Calculated properties

SCAN run on Hf2Si in I4/mcm, Nb substituting for Hf, 6.25% Nb finished: near-Fermi-level density of states (DOS, window half-width ≈ 0.4 eV) = 0.412 states/eV per atom
DFT (r2SCAN) run on Hf2Zn3 in Cmcm, (001) surface, 4.2 Å film finished: E_surf = 1.70 J/m2
hybrid DFT (HSE06) run on SrCa2MgAu4(10-10) surface in R-3m, 7.2 Å thick film (remark: doubtful: it includes the strain energy of another functional's geometry) finished: E_surf = 0.66 J/m2
hybrid DFT (HSE06) run on ordered Hf0.5Ti0.5TaGe(100) surface in I4mm, 7.6 Å thick film (remark: doubtful: it includes the strain energy of another functional's geometry) finished: E_surf = 2.48 J/m2